- amorphous SiO2 with 4.1 OH per nm², band of the Si-O stretch of OH bonded to Si (mixed with the bend of OH bonded to Si; Si-O stretch of O bonded to Hf and Si; the higher in wavenumber of 2 such; 2 modes per cell) at the reacting site before the step O-H* + (O)2Hf(C5H5)(NMe2)* → (O)3Hf(C5H5)* + HNMe2 (earlier: HfCp(NMe2)3 binds at O-H and loses NMe2 as HNMe2, then the grafted group loses NMe2 as HNMe2 to another O-H), 1.5 nm² cell: rev-vdW-DF2 (remark: one small patch, and a learned potential made the glass) mean length of the bonds involved in the stretch 1.614 Å
- adsorbate-free (-111) face of monoclinic-phase HfO₂, band of the antisymmetric N-C stretch of CH3 bonded to N (mixed with the rock of CH3 bonded to N; one mode per cell) at the reacting site after the step SiMe3(NMe2) → SiMe3* + NMe2*, supercell cross-section 1.3 nm²: r²SCAN+rVV10 (remark: the product may have lower forms) mean length of the bonds involved in the stretch 1.474 Å, Cartesian interatomic force constant along the bond 17.2 eV/Å², relative contribution of the named vibration to the band 43 %